First-principles data

HSE06 ΔSCF on r²SCAN+rVV10 geometries predicts that a surface Hf atom (bonded to 6 O, and to Cl of the adsorbate; 3.1 Å below the adsorbate-free surface's top heavy atom) beside intact adsorbed InCl3 on amorphous HfO$_{2}$ with a surface OH density of 6.7 nm⁻² (0.84 nm⁻² coverage) (remark: its lab check passed, but had no case like this; one small patch, and a learned potential made the glass; its calibration, in a metal, may not carry over; less sure for a transition metal in a compound) has a Hf 4f7/2 core-level binding energy (CLBE, from the surface's pre-adsorption vacuum level, aligned to one measured peak) of 21.18 eV. r²SCAN ΔSCF on r²SCAN+rVV10 geometries predicts that a Hf atom (bonded to 4 Br, and to 3 N of the surface) of intact adsorbed HfBr4 on TiN(111), with a full layer of NH in the places of the next N (coverage 1.08 per nm²) (remark: its lab check passed, but had no case like this; an idealized termination; its calibration, in a metal, may not carry over; less sure for a transition metal in a compound) has an E$_{B}$(Hf 4f7/2) (E$_{F}$ = 0, calibrated to one experimental line) of 16.66 eV. PBEsol ΔSCF on r²SCAN+rVV10 geometries predicts that a Hf atom (in C9H17HfN2; bonded to 2 N and 5 C, and to 2 N of the surface) of reacted HfCp(NMe2)3 (split into C9H17HfN2 (on Al and N) and C2H6N (on Al)) on bare AlN(10-10) (coverage 0.59 per nm²) (remark: its lab check passed, but had no case like this; its calibration, in a metal, may not carry over; other products may be lower; less sure, as electrons probably drifted into a level that the hole pulls down; less sure for a transition metal in a compound) has a Hf 4f7/2 core-level binding energy (CLBE, from the surface's pre-adsorption vacuum level, aligned to one measured peak) of 21.32 eV. PBEsol ΔSCF on r²SCAN+rVV10 geometries gives a Hf atom (bonded to 4 I, and to 3 Co of the surface) of intact adsorbed HfI4 on bare Co(0001) surface (1.19 nm⁻² coverage) (remark: its lab check passed, but had no case like this; its calibration, in a metal, may not carry over; about the mean of a spin-split line; less sure for a transition metal in a compound) an E$_{B}$(Hf 4f7/2) (E$_{F}$ = 0, calibrated to one experimental line) of 15.33 eV. r²SCAN ΔSCF on r²SCAN+rVV10 geometries gives a Hf atom (bonded to 4 Cl, and to 2 O of the surface) of intact adsorbed HfCl4 on Si(111) surface with each topmost Si atom capped by one OH (0.87 nm⁻² coverage) (remark: its lab check passed, but had no case like this; an idealized termination; its calibration, in a metal, may not carry over; less sure, as electrons probably drifted into a level that the hole pulls down; less sure for a transition metal in a compound) a Hf 4f7/2 core-level binding energy (CLBE, from the surface's pre-adsorption vacuum level, aligned to one measured peak) of 21.86 eV. r²SCAN ΔSCF on r²SCAN+rVV10 geometries gives a Hf atom (bonded to 4 N, and to 2 Pd of the surface) of intact adsorbed Hf(NMe2)4 on bare Pd(111) surface (0.95 nm⁻² coverage) (remark: its lab check passed, but had no case like this; its calibration, in a metal, may not carry over; less sure for a transition metal in a compound) an E$_{B}$(Hf 4f7/2) (E$_{F}$ = 0, calibrated to one experimental line) of 15.17 eV. PBEsol ΔSCF on r²SCAN+rVV10 geometries gives a Hf atom (bonded to 4 I, and to O of the surface) of intact adsorbed HfI4 on non-crystalline Si$_{2}$N$_{2}$O with 1.7 NH$_{2}$, 3.4 OH and 3.4 NH terminations per nm² (0.85 nm⁻² coverage) (remark: its lab check passed, but had no case like this; one small patch, and a learned potential made the glass; the surface is metastable, as it has a lower form; its calibration, in a metal, may not carry over; a bond of the surface opens; less sure for a transition metal in a compound) a Hf 4f7/2 core-level binding energy (CLBE, from the surface's pre-adsorption vacuum level, aligned to one measured peak) of 20.74 eV. r²SCAN ΔSCF on r²SCAN+rVV10 geometries gives a Hf atom (bonded to 4 Cl, and to As of the surface) of intact adsorbed HfCl4 on bare In$_{0.5}$Ga$_{0.5}$As(110) surface (0.69 nm⁻² coverage) (remark: its lab check passed, but had no case like this; the alloy is an ordered stand-in; its calibration, in a metal, may not carry over; less sure, as electrons probably drifted into a level that the hole pulls down; less sure for a transition metal in a compound) a Hf 4f7/2 core-level binding energy (CLBE, from the surface's pre-adsorption vacuum level, aligned to one measured peak) of 21.89 eV. PBEsol ΔSCF on r²SCAN+rVV10 geometries gives a Hf atom (in C6H18HfN3; bonded to 3 N, and to 2 O of the surface) of the adsorbed product of the step Hf(NMe2)4 → Hf(NMe2)3* + NMe2* on W(110), with half a layer of O in threefold hollows (2×1) (coverage 0.88 per nm²) (remark: its lab check passed, but had no case like this; its calibration, in a metal, may not carry over; the product may have lower forms; less sure for a transition metal in a compound) an E$_{B}$(Hf 4f7/2) (E$_{F}$ = 0, calibrated to one experimental line) of 15.32 eV. HSE06 ΔSCF on r²SCAN+rVV10 geometries gives a Hf atom (bonded to 4 Cl, and to 2 O of the surface) of intact adsorbed HfCl4 on (0001)-oriented hexagonal La$_{2}$O$_{3}$ with a hydroxylated surface carrying 10.0 OH sites per nm² (0.83 nm⁻² coverage) (remark: its lab check passed, but had no case like this; one of several forms of this termination; the surface is metastable, as it has a lower form; its calibration, in a metal, may not carry over; a bond of the surface opens; a little less sure, as it converged slowly; less sure for a transition metal in a compound) a Hf 4f7/2 core-level binding energy (CLBE, from the surface's pre-adsorption vacuum level, aligned to one measured peak) of 20.29 eV. r²SCAN ΔSCF on r²SCAN+rVV10 geometries predicts that a Hf atom (in C9H17HfN2; bonded to 2 N and 5 C, and to Ge of the surface) of reacted HfCp(NMe2)3 (split into C9H17HfN2 (on Ge) and C2H6N (on Si)) on Si$_{0.5}$Ge$_{0.5}$(100)-p(2×2) (clean, asymmetric-dimer model) (0.82 nm⁻² coverage) (remark: its lab check passed, but had no case like this; one random arrangement of the alloy; its calibration, in a metal, may not carry over; other products may be lower; less sure for a transition metal in a compound) has a Hf 4f7/2 core-level binding energy (CLBE, from the surface's pre-adsorption vacuum level, aligned to one measured peak) of 20.50 eV.